DFT results

r2SCAN predicts that a neutral Zr-on-Ti antisite defect in N5 Ti2 Zr3 [I4/mmm] (supercell of 50 atoms) has an average outward displacement of the defect's nearest neighbors of 0.049 Å and a maximum host-atom displacement of 0.077 Å. PET-OMat-S+D3(BJ) (machine-learned potential) predicts that a Nb substitutional on Zr (site 1 of 2) in Ba1 O12 Sr3 Zr4 [Pm] (1-in-8 replacement) has a substitutional energy of 2.7 eV. PBEsol predicts that a neutral N vacancy (next to 4 Al) in Al2 Ga1 N3 [I-4m2] (vs. pure elements, 54 atoms/cell) has an E_form of 5.8 eV. r²SCAN+D3(BJ) gives a nanosheet of In2 S3 [Pbam] (1L nanosheet) an average nearest-neighbor distance ⟨dNN⟩ of 2.489 Å, a thickness t measured between outermost atomic centres of 3.452 Å, a lattice parameter a of 3.776 Å and a cell parameter along the b axis of 11.80 Å. r²SCAN+rVV10 gives Pb6Te3Se2S [Pmm2] an average volume per atom of 31 Å³ per atom. r²SCAN+rVV10 predicts that a neutral native S interstitial in Hf1 Pb1 S4 Tl2 [C2/c] (vs. pure elements, 32 atoms/cell) has an E_form of 1.1 eV. optB88-vdW predicts that the La4 Sr1 (101) surface [I4/mmm] (d_slab = 11.0 Å) (remark: doubtful) has a D(E) averaged from about 0.2 eV below to about 0.2 eV above EF of 1.774 states/eV per atom. mBEEF gives the (11-20) surface of Li4BaAs2 [R-3m] (11.1 Å film) a conduction band minimum below the vacuum level of 2.5 eV.